Sn (space group I4_1/amd) (white-tin structure type, loaded in tension along [100], other stresses relaxed) was studied in r2SCAN (remark: this method missed its lab check; the functionals may not fail in the same way; the crystal gives way abruptly), where its theoretical tensile strength, taken at the first true-stress peak equals 2.51 GPa.
W5Si3 (space group I4/mcm) (W5Si3 structure, under uniaxial tensile stress along [001]) was studied in PBEsol (remark: the same calculation in r2SCAN missed its lab check; in r2SCAN an instability sets in before the peak), where its theoretical tensile strength, taken at the first true-stress peak equals 33.7 GPa.
Within PBEsol, interstitial B at the Σ9 (221)[1-10] symmetric tilt grain boundary in CsCl-type NiAl (0 K tensile test normal to the grain boundary with no lateral cell relaxation, one B atom for every 0.25 nm² of boundary, 56-site bicrystal model measuring 4.0 Å in its narrowest direction with a boundary every 14 Å) (remark: not checked against measurements; a lower structure of the boundary may exist; a rearranged structure's, as it gave way in part first, so it may depend much on the loading steps; usually a few % past an instability) is found to have an ideal strength in tension, taken as the highest normal stress of 19.4 GPa.
Within r2SCAN, VAl3 (space group I4/mmm) (D022 structure, [001] tensile loading, all other stress components relaxed to zero) (remark: this method missed its lab check; run without spin, though a magnetic state lies lower at the highest stress; in r2SCAN an instability sets in before the peak) is found to have a theoretical tensile strength, taken at the first true-stress peak of 32.9 GPa and a normalised ideal strength σid/E of 0.121.
Pt2Si (space group I4/mmm) (under [100] uniaxial tensile stress) was studied in RPBE (remark: the same calculation in r2SCAN missed its lab check; the crystal gives way abruptly), where its theoretical tensile strength, taken at the first true-stress peak equals 13.3 GPa.
Within RPBE, TiSi2 (space group Cmcm) (C49 (a < c < b), tension along [010] with the remaining stresses relaxed) (remark: the same calculation in r2SCAN missed its lab check) is found to have a theoretical tensile strength, taken at the first true-stress peak of 20.0 GPa.
Within r2SCAN, a perfect crystal of hcp Ru (T = 0 K, uniaxial strain along the (10-13) normal, lateral lattice fixed and shear held at zero, smallest cell, slip excluded) (remark: not checked against measurements) is found to have an ideal strength in tension, taken as the highest normal stress of 40.7 GPa.
Within r2SCAN, IrAl3 (space group P6_3/mmc) (Na3As structure, under uniaxial tensile stress along [0001]) (remark: this method missed its lab check) is found to have a theoretical tensile strength, taken at the first true-stress peak of 26.7 GPa and a normalised ideal strength σid/E of 0.075.
InAs (space group F-43m) (under a constant hydrostatic tension of 2 GPa, in tension along [100], other stresses relaxed, stress and strain counted from the hydrostatic state) was studied in HSE06 on r2SCAN geometries (remark: not checked against measurements; a rough estimate, from a coarse k-mesh), where its ideal strength in tension, estimated at the strain where the r2SCAN stress peaks equals 14.6 GPa.
Within RPBE, the fcc Cu Σ5(310)[001] symmetric tilt grain boundary with substitutional Ni (0 K tensile test normal to the grain boundary with no lateral cell relaxation, one Ni atom for every 0.20 nm² of boundary, 40-site bicrystal model measuring 3.6 Å in its narrowest direction with a boundary every 12 Å) (remark: not checked against measurements; the boundary hardly binds this guest, so it's unlikely to reach this coverage; usually a few % past an instability) is found to have an ideal strength in tension, taken as the highest normal stress of 12.7 GPa.
Within PBEsol, ZrO2 (space group Pca2_1) (polar orthorhombic cell, lattice parameters b < c < a, [010] uniaxial tension, remaining stresses fully relaxed) (remark: the same calculation in r2SCAN missed its lab check) is found to have a theoretical tensile strength, taken at the first true-stress peak of 36.7 GPa.
Within RPBE, BAs (space group F-43m) (constant hydrostatic P = −2 GPa, tension ∥ [100], other σij relaxed, σ and ε referenced to the state under P alone) (remark: not checked against measurements) is found to have a theoretical tensile strength, taken at the first true-stress peak of 42.4 GPa and an engineering strain at the peak of the tensile stress–strain curve of 30 %.
Re (space group P63/mmc) (in tension along [0001], other stresses relaxed) was studied in r2SCAN (remark: this method missed its lab check; in r2SCAN the structure is unstable, or nearly so, even before it's strained; earlier instabilities weren't tested), where its theoretical tensile strength, taken at the first true-stress peak equals 57.8 GPa and its normalised ideal strength σid/E equals 0.097.
La2O3 (space group P-3m1) (A-type, tensile loading along [2-1-10], other stresses relaxed) was studied in PBEsol (remark: the same calculation in r2SCAN missed its lab check; in r2SCAN an instability sets in before the peak), where its theoretical tensile strength, taken at the first true-stress peak equals 16.1 GPa.
Within RPBE, NbAl3 (space group I4/mmm) (D022 structure, [111] tensile loading, all other stress components relaxed to zero) (remark: the same calculation in r2SCAN missed its lab check; in r2SCAN an instability sets in before the peak) is found to have a theoretical tensile strength, taken at the first true-stress peak of 20.1 GPa.
Ti5Si3 (space group P6_3/mcm) (Mn5Si3 structure, under uniaxial tensile stress along [0001]) was studied in r2SCAN (remark: this method missed its lab check; run without spin, though a magnetic state lies lower at the highest stress; in r2SCAN an instability sets in before the peak), where its theoretical tensile strength, taken at the first true-stress peak equals 25.8 GPa and its normalised ideal strength σid/E equals 0.095.
Within HSE06 on r2SCAN geometries, MgAl2O4 (space group Fd-3m) (spinel, uniaxial-stress tension along [100]) (remark: the same calculation in r2SCAN missed its lab check; in r2SCAN an instability sets in before the peak) is found to have an ideal strength in tension, estimated at the strain where the r2SCAN stress peaks of 25.1 GPa.
interstitial C at the Σ7 (321)[-111] symmetric tilt grain boundary in bcc W (one C atom per 0.38 nm² of boundary, pulled along its normal at 0 K with the lateral lattice held, 60-site bicrystal 5.5 Å across at its narrowest with boundaries 13 Å apart) was studied in r2SCAN (remark: not checked against measurements; usually a few % past an instability), where its ideal strength in tension, taken as the highest normal stress equals 33.6 GPa.
An ordered alloy with aluminum at a site fraction x = 1/8 on the gallium sublattice of GaN (space group P6_3mc) (wurtzite phase, neutral Ga7AlN8 cell with P3m1 symmetry, under uniaxial tensile stress in the [0001] direction) was studied in PBEsol (remark: not checked against measurements; earlier instabilities weren't tested), where its theoretical tensile strength, taken at the first true-stress peak equals 34.5 GPa, its engineering strain at the peak of the tensile stress–strain curve equals 14 % and its change in ideal tensile strength relative to the pure host equals 2.8 %.
HfO2 (space group Pca21) (polar orthorhombic structure, axes b < c < a, in tension along [100], other stresses relaxed) was studied in r2SCAN (remark: this method missed its lab check; the functionals may not fail in the same way), where its theoretical tensile strength, taken at the first true-stress peak equals 11.0 GPa and its normalised ideal strength σid/E equals 0.032.
InP (space group P6_3mc) (B4 structure, tensile axis ∥ [2-1-10], uniaxial stress state) was studied in RPBE (remark: the same calculation in r2SCAN missed its lab check), where its theoretical tensile strength, taken at the first true-stress peak equals 9.80 GPa.